DFT results

orthorhombic CaZrO3, Al_Zr defect
functional: r²SCAN with HSE06 band edges
remark: further charges may be stable
zero phonon line (electron capture at charge 0): 4.40 eV
relaxation energy (electron capture at charge 0): 1.33 eV
mean phonon energy (electron capture at charge 0): 56 meV
lower bound on the Huang Rhys factor (electron capture at charge 0): 23.7
classical barrier to nonradiative capture (electron capture at charge 0): 1.77 eV
emission peak if radiative (electron capture at charge 0): 3.07 eV

wurtzite AlN (P63mc), interstitial Ti
functional: HSE06 hybrid DFT
zero phonon line (electron capture at charge +3): 3.40 eV
relaxation energy (electron capture at charge +3): 0.85 eV
emission peak if radiative (electron capture at charge +3): 2.55 eV
emission width at 300 K (electron capture at charge +3): 0.67 eV

Cd7ZnTe8 (F-43m), Te on Cd's site, site 4a at 0 0 0
functional: r²SCAN+rVV10 with HSE06 band edges
remark: further charges may be stable
zero phonon line (electron capture at charge +1): 1.04 eV
relaxation energy (electron capture at charge +1): 0.32 eV
mean phonon energy (electron capture at charge +1): 14 meV
lower bound on the Huang Rhys factor (electron capture at charge +1): 22.4
classical barrier to nonradiative capture (electron capture at charge +1): 0.40 eV
emission peak if radiative (electron capture at charge +1): 0.72 eV

BaBiBS4 (C2/m, No. 12), v_B defect
functional: r²SCAN with HSE06 band edges
zero phonon line (hole capture at charge -3): 1.47 eV
relaxation energy (hole capture at charge -3): 0.85 eV
mean phonon energy (hole capture at charge -3): 23 meV
classical barrier to nonradiative capture (hole capture at charge -3): 0.11 eV
emission peak if radiative (hole capture at charge -3): 0.62 eV
emission width at 300 K (hole capture at charge -3): 0.51 eV

xenotime-type ScPO4, Mg_Sc defect
functional: r²SCAN with HSE06 band edges
remark: further charges may be stable
zero phonon line (electron capture at charge 0): 5.68 eV
relaxation energy (electron capture at charge 0): 1.11 eV
mean phonon energy (electron capture at charge 0): 78 meV
lower bound on the Huang Rhys factor (electron capture at charge 0): 14.3
classical barrier to nonradiative capture (electron capture at charge 0): 4.69 eV
emission peak if radiative (electron capture at charge 0): 4.57 eV

IrP3O9 (P-1, No. 2), N_O defect, 2i site at (0.48, 0.17, 0.23)
functional: r²SCAN with HSE06 band edges
remark: further charges may be stable
zero phonon line (electron capture at charge 0): 2.63 eV
relaxation energy (electron capture at charge 0): 0.65 eV
mean phonon energy (electron capture at charge 0): 115 meV
lower bound on the Huang Rhys factor (electron capture at charge 0): 5.7
classical barrier to nonradiative capture (electron capture at charge 0): 1.50 eV
emission peak if radiative (electron capture at charge 0): 1.97 eV

chalcopyrite CuGaSe2 (I-42d, No. 122), Cu_Ga defect
functional: DD-RSH-CAM
zero phonon line (hole capture at charge -2): 1.58 eV
relaxation energy (hole capture at charge -2): 0.16 eV
mean phonon energy (hole capture at charge -2): 24 meV
lower bound on the Huang Rhys factor (hole capture at charge -2): 6.7
classical barrier to nonradiative capture (hole capture at charge -2): 3.12 eV
emission peak if radiative (hole capture at charge -2): 1.42 eV

MgBe2Te3 (Cc, No. 9), F_Te defect, 4a position with (x, y, z) = (0.36, 0.4, 0.1)
functional: r²SCAN+rVV10 with HSE06 band edges
zero phonon line (hole capture at charge -1): 1.75 eV
relaxation energy (hole capture at charge -1): 0.84 eV
mean phonon energy (hole capture at charge -1): 31 meV
lower bound on the Huang Rhys factor (hole capture at charge -1): 27.3
classical barrier to nonradiative capture (hole capture at charge -1): 0.25 eV
emission peak if radiative (hole capture at charge -1): 0.91 eV

Ag2Ti4O9 (C2/m, No. 12), Al_Ti defect, 4i site at (0.3, 0, 0.61)
functional: r²SCAN with HSE06 band edges
remark: further charges may be stable
zero phonon line (electron capture at charge 0): 2.39 eV
relaxation energy (electron capture at charge 0): 0.68 eV
mean phonon energy (electron capture at charge 0): 64 meV
lower bound on the Huang Rhys factor (electron capture at charge 0): 10.6
classical barrier to nonradiative capture (electron capture at charge 0): 1.08 eV
emission peak if radiative (electron capture at charge 0): 1.71 eV

CaZnOS (P63mc), O vacancy
functional: r²SCAN with HSE06 band edges
remark: further charges may be stable
zero phonon line (electron capture at charge +1): 2.26 eV
relaxation energy (electron capture at charge +1): 0.84 eV
mean phonon energy (electron capture at charge +1): 28 meV
lower bound on the Huang Rhys factor (electron capture at charge +1): 30.2
classical barrier to nonradiative capture (electron capture at charge +1): 0.60 eV
emission peak if radiative (electron capture at charge +1): 1.42 eV

Li4SeO5 (C2/c, No. 15), v_O defect, 8f (0.18, 0.33, 0.66)
functional: r²SCAN with HSE06 band edges
remark: further charges may be stable
zero phonon line (electron capture at charge +1): 2.43 eV
relaxation energy (electron capture at charge +1): 1.59 eV
mean phonon energy (electron capture at charge +1): 60 meV
lower bound on the Huang Rhys factor (electron capture at charge +1): 26.6
classical barrier to nonradiative capture (electron capture at charge +1): 0.11 eV
emission peak if radiative (electron capture at charge +1): 0.84 eV

Rb2S2 (P-62m, No. 189), H_i defect
functional: r²SCAN+rVV10 with HSE06 band edges
zero phonon line (electron capture at charge 0): 1.34 eV
relaxation energy (electron capture at charge 0): 0.79 eV
mean phonon energy (electron capture at charge 0): 28 meV
lower bound on the Huang Rhys factor (electron capture at charge 0): 28.2
classical barrier to nonradiative capture (electron capture at charge 0): 0.10 eV
emission peak if radiative (electron capture at charge 0): 0.55 eV

KNb3O8 (Cmcm, No. 63), Cl_O defect, 8f (0, 0.43, 0.56)
functional: r²SCAN with HSE06 band edges
remark: further charges may be stable
zero phonon line (hole capture at charge 0): 3.58 eV
relaxation energy (hole capture at charge 0): 0.74 eV
mean phonon energy (hole capture at charge 0): 88 meV
lower bound on the Huang Rhys factor (hole capture at charge 0): 8.4
classical barrier to nonradiative capture (hole capture at charge 0): 2.73 eV
emission peak if radiative (hole capture at charge 0): 2.84 eV

HfSiO4 (I41/amd), Ti on Si's site
functional: DD-RSH-CAM
remark: further charges may be stable
zero phonon line (hole capture at charge -1): 6.11 eV
relaxation energy (hole capture at charge -1): 1.33 eV
mean phonon energy (hole capture at charge -1): 93 meV
lower bound on the Huang Rhys factor (hole capture at charge -1): 14.2
classical barrier to nonradiative capture (hole capture at charge -1): 4.32 eV
emission peak if radiative (hole capture at charge -1): 4.79 eV

CuAlTeS (Cc), Te on S's site
functional: r²SCAN with HSE06 band edges
zero phonon line (hole capture at charge -2): 2.18 eV
relaxation energy (hole capture at charge -2): 0.53 eV
mean phonon energy (hole capture at charge -2): 28 meV
classical barrier to nonradiative capture (hole capture at charge -2): 1.27 eV
emission peak if radiative (hole capture at charge -2): 1.65 eV
emission width at 300 K (hole capture at charge -2): 0.41 eV

AgBi4F13 (I-4, No. 82), Sr_Ag defect
functional: r²SCAN with HSE06 band edges
remark: further charges may be stable
zero phonon line (hole capture at charge 0): 4.25 eV
relaxation energy (hole capture at charge 0): 1.94 eV
mean phonon energy (hole capture at charge 0): 30 meV
lower bound on the Huang Rhys factor (hole capture at charge 0): 64.9
classical barrier to nonradiative capture (hole capture at charge 0): 0.69 eV
emission peak if radiative (hole capture at charge 0): 2.31 eV